First-principles data

formula  symmetry  functional  compression modulus [GPa]
ordered YSb0.8P0.2  I4/mmm, tetragonal  r²SCAN+rVV10  69